{"compound": "BaAg2InSe4", "space_group": "I-42m", "method": "PBEsol", "density of states within about 0.2 eV of the Fermi level [states/eV per atom]": 0.314, "shear modulus (Hill average) [GPa]": 17.59, "Young's modulus (Hill average) [GPa]": 46.96, "elastic constant C11 [GPa]": 95.15, "elastic constant C12 [GPa]": 62.95, "elastic constant C13 [GPa]": 26.21}